Zn2As2O7 [P-1, no. 2] / r2SCAN / energy of formation -1.50 eV per atom
Ti8ZnSb2 [C2/m, no. 12], (001)-oriented surface, 6.4 Å film / r2SCAN / work function 3.62 eV
Hf6VZn5 [Cmmm, no. 65], (010)-oriented surface, 20.8 Å film / PBEsol / mean distance to the nearest neighbour 2.757 Å / distance between the film's outermost nuclei 18.55 Å / shortest distance between two atoms 2.591 Å
LuScMn4C4 [F222, no. 22] / MACE-MPA-0 (machine-learned potential) / volume 10.9 Å³ per atom
Ag3VSe4 [P-43m, no. 215], neutral vanadium-on-silver antisite, 32-atom cell / r2SCAN / computed gap between filled and empty levels 0.000 eV
LaYSeS [R3m] / PET-OMat-S (machine-learned potential) / energy of formation -2.00 eV per atom
W2Se3Te [P2/m], sheet, 1 layer / HSE06+D3(BJ) / mean electron mass 0.35 electron masses
Y4IrSi7 [Cmmm, no. 65], close pair / optB88-vdW (remark: doubtful: it includes the strain energy of another functional's geometry) / interaction energy of the pair (negative for attraction) 2.760 eV
TiVPt6 [P4/mmm, no. 123] / MACE-MPA-0 (machine-learned potential) / volume 15.2 Å³ per atom
spinel ZnGa2O4 [Fd-3m, no. 227], point defect Ca_Zn, 1 in 8 / PBEsol / computed widest gap near the Fermi level 2.508 eV / computed gap between filled and empty levels 2.508 eV
AgCd2GaSe4 [Cm], (010) surface, 4.2 Å film / r2SCAN / electron affinity 3.69 eV
NpS [Fm-3m, no. 225] / PBEsol / net moment 1.92 μB per atom
Ag2In, (101) slab, about 8 Å thick ({610} on the underlying cubic axes) / HSE06 / work function 4.23 eV
MgZnSi2Sb2As2 [C2] / HSE06 / computed band gap 1.12 eV
Y2I3 [C2/m], La substituting for Y (9-fold site), 1 in 12 / rVV10 / substitution energy -0.04 eV
GaAl2P3 [P3m1, no. 156], point defect Ge_Ga (site 2 of 2), 1 in 8 / PBEsol / substitution energy 1.40 eV
Ni2Cu3Al3 [P-62m, no. 189], (10-10)-oriented surface, 5.6 Å film / HSE06 / computed band gap 0.00 eV
NbWMo2Si8 [I4/mmm, no. 139], neutral point defect Nb_Mo, 24-atom cell, from the pure elements / r2SCAN / defect formation energy 0.17 eV
RhAu8 [I4/mmm, no. 139] / r2SCAN / volume 17.1 Å³ per atom
Au3Ag2Zn2 [C2/m, no. 12], (001)-oriented surface, 6.3 Å film / r2SCAN (remark: doubtful) / work function 4.77 eV
UCu2Si2 [I4/mmm, no. 139], (100)-oriented surface, 5.8 Å film / r2SCAN / density of states within about 0.2 eV of the Fermi level 0.662 states/eV per atom / spin polarisation near the Fermi level 35.69 %
La2RhAl4Ge2 [C2/m], neutral Ge vacancy, 36-atom cell / HISS / density of states within about 0.4 eV of the Fermi level 0.337 states/eV per atom
Hf2MnRh, (110) slab, about 9 Å thick, with Cu for the outermost Mn / HSE06 / density of states within about 0.2 eV of the Fermi level 0.359 states/eV per atom
ScCrO4 [I41/amd, no. 141] / MACE-MPA-0 (machine-learned potential) / elastic constant C11 102.5 GPa / elastic constant C12 181.3 GPa / elastic constant C13 98.28 GPa / elastic constant C33 281.7 GPa / elastic constant C44 6.24 GPa
MnFe2B [I-4, no. 82] / PET-OMat-S (machine-learned potential) / elastic constant C44 113.9 GPa / Poisson's ratio (Hill average) 0.252 / longitudinal speed of sound in a polycrystal 6.319 km/s / transverse speed of sound in a polycrystal 3.639 km/s / elastic Debye temperature 571.0 K
PtPd4Cu3 [Pmma, no. 51], neutral point defect v_Pd (site 2 of 2), 32-atom cell / r2SCAN / mean outward shift of the defect site's first shell of neighbours -0.045 Å / largest shift of a host atom 0.109 Å
NbMoS2Se2 [P-6m2, no. 187], neutral point defect v_Se, 24-atom cell / r²SCAN+D3(BJ) (remark: doubtful: the cells may differ in a second way, such as a distortion that only some of them made, so their differences needn't come from the stated change) / density of states within about 0.4 eV of the Fermi level 0.453 states/eV per atom
Mo3Si4Ge2 [C2, no. 5] / HSE03 (remark: doubtful: it includes the strain energy of another functional's geometry) / energy of mixing from MoSi2 and MoGe2 in the P6222 structure 25.59 meV/atom
MgZrRhIn [F-43m] / PBEsol / computed widest gap near the Fermi level 0.471 eV / computed gap between filled and empty levels 0.471 eV
In4Sb3P [P-43m, no. 215] / MACE-MPA-0 (machine-learned potential) / bulk modulus 44 GPa
LaRuIn5 [P4/mmm, no. 123], neutral point defect Ru_i, 28-atom cell / r2SCAN / largest shift of a host atom 0.045 Å
Sc4TiSb5 [I4/mmm, no. 139], (110)-oriented surface, 11.5 Å film / vdW-DF2 / density of states within about 0.2 eV of the Fermi level 0.449 states/eV per atom